Calculations on interstitial H near the interface of pseudomorphic Ge on Si(001) (2.7 Å into the Si from interface 1, bonded to 1 Ge + 1 Si at charge +1, bonded to 1 Si at charge -1) with TASK (remark: one site in one model; shallow levels aren't counted) yield a defect charge stable across the Ge bandgap of -1 e.
Calculations on an O dangling bond (backed by one Ge) with added H near the interface of GeO2 on Ge(001) (model 2) (4.3 Å into the amorphous GeO2 from interface 2) with HISS (remark: one site in one model; shallow levels aren't counted; a lower structure may be missing; includes a wider rearrangement of the stack) yield a defect charge stable across the Ge bandgap of 0.00 e.
Calculations on the F-terminated Ge dangling bond (Ge2O≡Ge-F) near the Al2O3/Ge(001) interface (0.2 Å from the bottom Al2O3/Ge(001) interface (interface 2), on the Ge side) with r²SCAN (remark: one site in one model; shallow levels aren't counted; a lower structure may be missing) yield a defect charge stable across the Ge bandgap of 0.00 e.
With HSE06, we obtain for a Si dangling bond (backed by two O and one Ge) with added Cl near the interface of SiO2 on Ge(001) (1.1 Å deep in a-SiO2, measured from interface 2) (remark: one site in one model; shallow levels aren't counted; a lower structure may be missing) a defect charge stable across the Ge bandgap of 0.00 e.
Calculations on a trivalent germanium center (three Ge-Ge back bonds) plus added fluorine near the (001) Ge/HfO2 boundary (interface 1 (HfO2 on the upper Ge(001) face), 0.4 Å into the Ge) with HSE06 (remark: one site in one model; shallow levels aren't counted; a lower structure may be missing) yield a defect charge stable across the Ge bandgap of 0.00 e.